{"formula": "tetragonal HfPd6Ti", "sg": "P4/mmm", "case": "2 + 2 superlattice", "xc": "PBEsol", "average DOS within approximately ±0.4 eV of the Fermi level [states/eV per atom]": 0.663}
{"formula": "tetragonal Ba2MgNZn", "sg": "P4/mmm", "xc": "EV93", "average DOS within approximately ±0.4 eV of the Fermi level [states/eV per atom]": 0.675}
{"formula": "orthorhombic AlCo4Fe2Ga", "sg": "Pmmn", "case": "2 + 2 superlattice", "xc": "HISS", "average DOS within approximately ±0.4 eV of the Fermi level [states/eV per atom]": 0.319, "electron spin polarization in an energy window around EF [%]": -29.89, "largest single-site spin moment (m_max) [μB]": 3.268}
{"formula": "orthorhombic HgSeTe2Zn2", "sg": "C222", "xc": "r2SCAN+SOC", "average DOS within approximately ±0.4 eV of the Fermi level [states/eV per atom]": 0.038}
{"formula": "Ca4Mg3Cd", "sg": "Im-3m", "xc": "PBEsol+D3(BJ)", "average DOS within approximately ±0.4 eV of the Fermi level [states/eV per atom]": 0.822}
{"formula": "PtZn3", "sg": "I4/mmm", "xc": "AM05", "average DOS within approximately ±0.4 eV of the Fermi level [states/eV per atom]": 0.236}
{"formula": "monoclinic BCW", "sg": "P2/c", "case": "2 + 2 superlattice", "xc": "r2SCAN", "average DOS within approximately ±0.4 eV of the Fermi level [states/eV per atom]": 0.319}
{"formula": "tetragonal Ge2WZr2", "sg": "P4/mbm", "xc": "WC", "average DOS within approximately ±0.4 eV of the Fermi level [states/eV per atom]": 0.367}
{"formula": "rhombohedral SSeTa", "sg": "R3m", "case": "1 + 1 superlattice", "xc": "rev-vdW-DF2", "average DOS within approximately ±0.4 eV of the Fermi level [states/eV per atom]": 0.651}
{"formula": "orthorhombic PdPtY6Zn4", "sg": "Pmmm", "case": "1 + 1 superlattice", "xc": "v2-sregTM", "average DOS within approximately ±0.4 eV of the Fermi level [states/eV per atom]": 0.682}
{"formula": "TaN", "sg": "P-62m", "xc": "HSE06", "average DOS within approximately ±0.4 eV of the Fermi level [states/eV per atom]": 0.076}
{"formula": "monoclinic Ba2CaIn2Sb4", "sg": "C2/m", "xc": "TPSS", "average DOS within approximately ±0.4 eV of the Fermi level [states/eV per atom]": 0.228}
{"formula": "hexagonal FeP2W", "sg": "P6_3/mmc", "xc": "PBEsol", "average DOS within approximately ±0.4 eV of the Fermi level [states/eV per atom]": 0.702}
{"formula": "tetragonal Al2InY", "sg": "P4/mmm", "xc": "LDA", "average DOS within approximately ±0.4 eV of the Fermi level [states/eV per atom]": 0.371}
{"formula": "tetragonal Al2NbTi", "sg": "P4/mmm", "case": "1 + 1 superlattice", "xc": "BEEF-vdW", "average DOS within approximately ±0.4 eV of the Fermi level [states/eV per atom]": 0.717, "GH [GPa]": 66.74, "Hill Young's modulus EH [GPa]": 171.1, "elastic tensor component C11 [GPa]": 255.3, "elastic tensor component C12 [GPa]": 49.88, "elastic tensor component C13 [GPa]": 93.32}
{"formula": "cubic GaNb6Pt", "sg": "Pm-3", "xc": "PBEsol+SOC", "average DOS within approximately ±0.4 eV of the Fermi level [states/eV per atom]": 1.159}
{"formula": "Ti2MoCo", "sg": "P4/mmm", "xc": "HSEsol", "average DOS within approximately ±0.4 eV of the Fermi level [states/eV per atom]": 0.631, "electron spin polarization in an energy window around EF [%]": -0.62, "largest single-site spin moment (m_max) [μB]": 1.508}
{"formula": "rhombohedral CdGe2MgP4", "sg": "R3m", "case": "1 + 1 superlattice", "xc": "AM05", "average DOS within approximately ±0.4 eV of the Fermi level [states/eV per atom]": 0.219}
{"formula": "BaZrAs2", "sg": "P63/mmc", "xc": "rSCAN", "average DOS within approximately ±0.4 eV of the Fermi level [states/eV per atom]": 0.178}
{"formula": "WAs", "sg": "Pnma", "xc": "r2SCAN", "average DOS within approximately ±0.4 eV of the Fermi level [states/eV per atom]": 0.475}
{"formula": "tetragonal Co2CuTi", "sg": "P4/mmm", "xc": "TM", "average DOS within approximately ±0.4 eV of the Fermi level [states/eV per atom]": 0.557, "electron spin polarization in an energy window around EF [%]": -64.97, "largest single-site spin moment (m_max) [μB]": 0.587}
{"formula": "orthorhombic Al2CoCuPt", "sg": "Pmn2_1", "case": "2 + 2 superlattice", "xc": "TPSS", "average DOS within approximately ±0.4 eV of the Fermi level [states/eV per atom]": 0.538}
{"formula": "CsCl-type CdNd", "xc": "LDA", "average DOS within approximately ±0.4 eV of the Fermi level [states/eV per atom]": 2.670, "electron spin polarization in an energy window around EF [%]": 75.63, "largest single-site spin moment (m_max) [μB]": 3.854}
{"formula": "Ta2WTi", "sg": "P4/mmm", "xc": "WC", "average DOS within approximately ±0.4 eV of the Fermi level [states/eV per atom]": 1.355}
{"formula": "Zr2Al3", "sg": "Fdd2", "xc": "PBEsol", "average DOS within approximately ±0.4 eV of the Fermi level [states/eV per atom]": 0.592}
{"formula": "orthorhombic CoSi", "sg": "Pnma", "xc": "r2SCAN", "average DOS within approximately ±0.4 eV of the Fermi level [states/eV per atom]": 0.472}
{"formula": "tetragonal SiTi2", "sg": "I4/mcm", "xc": "LDA", "average DOS within approximately ±0.4 eV of the Fermi level [states/eV per atom]": 0.704}
{"formula": "orthorhombic Ge4MoV", "sg": "Cmme", "case": "2 + 2 superlattice", "xc": "optPBE-vdW", "average DOS within approximately ±0.4 eV of the Fermi level [states/eV per atom]": 0.407}
{"formula": "Y2AlSn2", "sg": "Immm", "xc": "r2SCAN", "average DOS within approximately ±0.4 eV of the Fermi level [states/eV per atom]": 0.488}
{"formula": "hexagonal CdMgTe2", "sg": "P-6m2", "case": "4 + 4 superlattice", "xc": "LDA", "average DOS within approximately ±0.4 eV of the Fermi level [states/eV per atom]": 0.161}
{"formula": "tetragonal Ir4Rh", "sg": "I4/m", "xc": "PBEsol+SOC", "average DOS within approximately ±0.4 eV of the Fermi level [states/eV per atom]": 1.040}
{"formula": "monoclinic BCSi2Zr6", "sg": "C2/m", "case": "1 + 1 superlattice", "xc": "r2SCAN", "average DOS within approximately ±0.4 eV of the Fermi level [states/eV per atom]": 0.639}